Simulation summary

compound & case & functional & remark & core-level Pt 4f7/2 binding-energy shift (relative to Pt bonded to 8 C in gaseous Pt(MeCp)Me3, after adding the adsorbate-free surface's work function) [eV] \\
\hline
bare RuAl(110) & Pt atom (bonded to 4 C, and to 2 Ru and Al of the surface) of intact adsorbed Pt(MeCp)Me3, coverage 1.00 per nm² & PBEsol ΔSCF on r²SCAN+rVV10 geometries & not checked against measurements; partly dissociated, with a bond stretched by over 18%; at best metastable, as a reacted form is lower; less sure for a transition metal in a compound & -1.72 \\